Computed values

Crystal & Functional & Remark & Result \\
\hline
hydroxylated tetragonal SrTiO3(001), SrO-ended, with 3.3 OH that bridge two Sr and 3.3 lattice OH per nm² & HSE06//r²SCAN+rVV10 & the real surface's reconstruction is left out; the surface is metastable, as it has a lower form; a thin slab's edges, which may be those of its other face & valence band maximum relative to vacuum -5.55 eV; E_CBM (vs. vacuum) -1.94 eV \\
Si(100)-(2×1), with one F on each dimer atom & r²SCAN+rVV10 & a thin slab's edges, which may be those of its other face & valence band maximum relative to vacuum -6.68 eV; E_CBM (vs. vacuum) -5.48 eV \\
β-Si3N4(0001) with 6.0 OH and 6.0 NH per nm² & r²SCAN+rVV10 & the surface is metastable, as it has a lower form; a thin slab's edges, which may be those of its other face & valence band maximum relative to vacuum -6.61 eV \\
fluorinated rutile SnO2(110), with 4.7 terminal F and 4.7 bridging F per nm² & r²SCAN+rVV10 & a thin slab's edges, which may be those of its other face & valence band maximum relative to vacuum -9.93 eV; E_CBM (vs. vacuum) -7.77 eV \\
bare Si0.5Ge0.5(100), with buckled dimers (p(2×2)) & HSE06//r²SCAN+rVV10 & one random arrangement of the alloy; a thin slab's edges, which may be those of its other face & valence band maximum relative to vacuum -5.41 eV; E_CBM (vs. vacuum) -4.60 eV \\
monolayer MoS2 under 3% of biaxial tension & r²SCAN+rVV10 & a thin slab's edges, which may be those of its other face & valence band maximum relative to the vacuum level -5.96 eV; conduction band minimum relative to the vacuum level -4.88 eV \\
bare α-MoO3(010) & HSE06//r²SCAN+rVV10 & a thin slab's edges, which may be those of its other face & valence band maximum relative to vacuum -9.62 eV; E_CBM (vs. vacuum) -6.35 eV \\
bare bixbyite In2O3(111) & HSE06//r²SCAN+rVV10 & a thin slab's edges, which may be those of its other face & valence band maximum relative to vacuum -7.18 eV; E_CBM (vs. vacuum) -4.79 eV \\
monolayer 1T-SnS2 & r²SCAN+rVV10 & a thin slab's edges, which may be those of its other face & valence band maximum relative to the vacuum level -7.12 eV; conduction band minimum relative to the vacuum level -5.16 eV \\
free-standing monolayer WSi2N4 & HSE06 & such values missed their lab check & VBM relative to the vacuum level -5.48 eV \\